DFT results

AgZn2BO4 (space group I-42m) by r2SCAN+rVV10 → G 47 GPa, modulus of elasticity 130 GPa